Crystal	Space group	System	Method	Remark	Result
monoclinic MoW₂TaAs₆	No. 8	neutral tungsten vacancy (6-fold site), 30-atom cell	r²SCAN	-	density of states N(E) averaged over approximately E_F ± 0.4 eV 0.388 states/eV per atom
SrIrZn2	P63/mmc	Li substituting for Zn, 1 in 16	HSE12s	doubtful: this method may have relaxed the cell to another structure than the given one	density of states N(E) averaged over approximately E_F ± 0.4 eV 0.419 states/eV per atom
hexagonal PdPt	No. 187	-	r²SCAN	-	density of states N(E) averaged over approximately E_F ± 0.4 eV 1.652 states/eV per atom
tetragonal ZnAgPd₂	No. 123	neutral silver antisite on the palladium site, 32-atom cell	HSE06	-	density of states N(E) averaged over approximately E_F ± 0.4 eV 0.202 states/eV per atom
cubic Ni₂ZrSc	No. 225	neutral scandium antisite on the nickel site, 32-atom cell	mBEEF	-	density of states N(E) averaged over approximately E_F ± 0.4 eV 0.884 states/eV per atom
rhombohedral Al₄CuIr₂	No. 166	-	r2SCAN+SOC	-	density of states N(E) averaged over approximately E_F ± 0.4 eV 0.255 states/eV per atom
tetragonal InPtMg₂Sr	No. 107	neutral indium antisite on the platinum site, 25-atom cell	HSE03	-	density of states N(E) averaged over approximately E_F ± 0.4 eV 0.471 states/eV per atom
tetragonal Pt₂Zr₂Mg	No. 127	neutral platinum antisite on the zirconium site, 30-atom cell	rev-vdW-DF2	-	density of states N(E) averaged over approximately E_F ± 0.4 eV 0.658 states/eV per atom
monoclinic FeHf₂Si₂	No. 12	neutral interstitial helium, 30-atom cell	r²SCAN	-	density of states N(E) averaged over approximately E_F ± 0.4 eV 0.489 states/eV per atom
rhombohedral SnFe₃Mg₂	No. 166	-	PBEsol	-	density of states N(E) averaged over approximately E_F ± 0.4 eV 0.879 states/eV per atom; spin polarization near the Fermi level -47.50 %; largest on-site spin moment 2.128 Bohr magnetons
orthorhombic Sc₃Te₄	No. 65	neutral tellurium antisite on the scandium site (site 2 of 2), 28-atom cell	r²SCAN	-	density of states N(E) averaged over approximately E_F ± 0.4 eV 0.240 states/eV per atom
rhombohedral ordered W₁.₅Mo₁.₅Al	No. 155	gallium on the aluminum site, 1 in 8	PBEsol	-	density of states N(E) averaged over approximately E_F ± 0.4 eV 0.400 states/eV per atom
A15 SnTa₃	-	cadmium on the tin site, 1 in 8	r2SCAN+SOC	-	density of states N(E) averaged over approximately E_F ± 0.4 eV 0.989 states/eV per atom
CaPtSb	Pnma	Si substituting for Sb, 1 in 8	PBEsol	-	density of states N(E) averaged over approximately E_F ± 0.4 eV 0.387 states/eV per atom
orthorhombic Al₃Ni₂CoZr₂Hf	No. 38	-	BLYP	-	density of states N(E) averaged over approximately E_F ± 0.4 eV 0.749 states/eV per atom; ΔH_mix relative to Zr₃CoNi₂Al₃ (P6̄2m) and Hf₃CoNi₂Al₃ (P6̄2m) -0.028 meV per atom
hexagonal Ni₁₂Ca₂P₇	No. 174	magnesium on the calcium site (15-fold site), 1 in 4	HSE06	-	density of states N(E) averaged over approximately E_F ± 0.4 eV 0.384 states/eV per atom
tetragonal Fe₃O₄	No. 141	arsenic on the oxygen site, 1 in 16	PBEsol	-	density of states N(E) averaged over approximately E_F ± 0.4 eV 0.842 states/eV per atom; spin polarization near the Fermi level -74.76 %; total spin moment per cell 32.99 Bohr magnetons; largest on-site spin moment 3.660 Bohr magnetons
trigonal AlMoTiN	No. 164	chlorine on the nitrogen site (next to 6 Mo), 1 in 8	r2SCAN+SOC	-	density of states N(E) averaged over approximately E_F ± 0.4 eV 0.495 states/eV per atom
rhombohedral BiAg₃Ca₄	No. 166	-	PBEsol	-	density of states N(E) averaged over approximately E_F ± 0.4 eV 0.530 states/eV per atom; Voigt–Reuss–Hill shear modulus 18.40 GPa; polycrystalline Young's modulus (Hill) 47.95 GPa; elastic stiffness constant C11 73.92 GPa; elastic stiffness constant C12 30.15 GPa; elastic stiffness constant C13 26.51 GPa
orthorhombic Cu₂PdSe₄	No. 74	neutral palladium vacancy, 28-atom cell	MS-B86bl	-	density of states N(E) averaged over approximately E_F ± 0.4 eV 0.511 states/eV per atom
monoclinic Ru₂La₂CGe₂	No. 12	-	HSEsol	-	density of states N(E) averaged over approximately E_F ± 0.4 eV 0.341 states/eV per atom
monoclinic Zn₉Pt₂Sc₃	No. 12	neutral scandium vacancy (next to 4 Pt and 12 Zn), 28-atom cell	HSE06	-	density of states N(E) averaged over approximately E_F ± 0.4 eV 0.382 states/eV per atom
monoclinic Sc₄CaSe₅	No. 12	neutral calcium antisite on the scandium site (site 1 of 2), 30-atom cell	LDA	-	density of states N(E) averaged over approximately E_F ± 0.4 eV 0.463 states/eV per atom
Rb2MoBr5I	I4mm	-	PBEsol+SOC	-	density of states N(E) averaged over approximately E_F ± 0.4 eV 0.411 states/eV per atom; largest on-site spin moment 1.661 Bohr magnetons; maximum absolute local orbital moment 0.134 Bohr magnetons